DFT results

## SnMg<sub>2</sub>SiN<sub>4</sub> (I-4, tetragonal), under biaxial strain of +1.5% in the (001) plane
PET-OMat-S+D3(BJ) (machine-learned potential) results
V/N: 12.3 Å^3/atom

## NbTa<sub>2</sub>C<sub>3</sub> (P-3m1, trigonal)
DFT (PBE) results
V/N: 11.2 Å^3/atom